Simulation summary

[r2SCAN+D3(BJ)] Bi2 O1 S2 (P4/nmm, no. 129), +6.75% shear strain between [001] and [100]: ΔE vs. the undeformed cell = 4.643 meV/atom, shearing stress (τ) = 1.005 GPa
[PET-MAD-S 1.6 (machine-learned potential)] magnesium pyrovanadate (P-1, no. 2), -1% biaxial strain in the (010) plane: ΔE vs. the undeformed cell = 1.345 meV/atom, mean in-plane stress (negative in compression) = -1.771 GPa
[MACE-MPA-0 (machine-learned potential)] monoclinic indium germanate, +3.6% shear strain between [100] and [010]: ΔE vs. the undeformed cell = 2.499 meV/atom, shearing stress (τ) = 1.636 GPa
[r2SCAN] As1 Ga1 In1 Sb1 (P3m1, no. 156), +1.5% biaxial strain in the (11-20) plane, other dimensions held: ΔE vs. the undeformed cell = 5.002 meV/atom, mean in-plane stress (negative in compression) = 1.825 GPa
[MEAM (force field)] V5Pd (Cmmm), -2.25% uniaxial strain along [001] (remark: doubtful: it relaxed to a cell whose proportions differ from the given one's by over 8%): ΔE vs. the undeformed cell = 1.356 meV/atom, uniaxial stress (+ tensile, − compressive) = -1.518 GPa
[r2SCAN] InAlPAs (R3m), +2% biaxial strain in the (0001) plane: ΔE vs. the undeformed cell = 9.171 meV/atom, mean in-plane stress (negative in compression) = 2.964 GPa
[PET-MAD-S 1.6+D3(BJ) (machine-learned potential)] Ba2CN2Br2 (C2/m), -1.5% biaxial strain in the (001) plane, other dimensions held: ΔE vs. the undeformed cell = 3.545 meV/atom, mean in-plane stress (negative in compression) = -1.501 GPa
[PBEsol] In3 Ru1 (P4₂/mnm, no. 136), -2.4% biaxial strain in the (110) plane: ΔE vs. the undeformed cell = 14.92 meV/atom, mean in-plane stress (negative in compression) = -4.594 GPa
[PET-OMat-S (machine-learned potential)] GaAl2N3 (P63mc), -1% biaxial strain in the (0001) plane: ΔE vs. the undeformed cell = 3.096 meV/atom, mean in-plane stress (negative in compression) = -4.590 GPa
[PBEsol] N3 P1 Zn2 (Cmc2₁, no. 36), +2% biaxial strain in the (010) plane, other dimensions held: ΔE vs. the undeformed cell = 11.29 meV/atom, mean in-plane stress (negative in compression) = 8.347 GPa
[GFN1-xTB (tight binding)] GeSi3C4 (P-4m2), +1.5% uniaxial strain along [001]: ΔE vs. the undeformed cell = 1.915 meV/atom, uniaxial stress (+ tensile, − compressive) = 3.582 GPa
[SCAN+rVV10] Hg2 S1 Te1 (P-4m2, no. 115), +3% biaxial strain in the (001) plane: ΔE vs. the undeformed cell = 7.430 meV/atom, mean in-plane stress (negative in compression) = 1.040 GPa
[MACE-MPA-0 (machine-learned potential)] SrRhSn (P4/nmm), +3% uniaxial strain along [110], other dimensions held: ΔE vs. the undeformed cell = 4.984 meV/atom, uniaxial stress (+ tensile, − compressive) = 1.921 GPa
[MACE-MPA-0 (machine-learned potential)] C1 Ge6 Si1 (R3m, no. 160), +1% uniaxial strain along [0001]: ΔE vs. the undeformed cell = 0.696 meV/atom, uniaxial stress (+ tensile, − compressive) = 1.100 GPa
[LDA] CNH₆F (R3m, no. 160), +1% biaxial strain in the (0001) plane: ΔE vs. the undeformed cell = 0.191 meV/atom, mean in-plane stress (negative in compression) = 0.483 GPa
[vdW-DF2] Ac1 Br1 S1 (P4/nmm, no. 129), +1.2% uniaxial strain along [001]: ΔE vs. the undeformed cell = 0.942 meV/atom, uniaxial stress (+ tensile, − compressive) = 0.802 GPa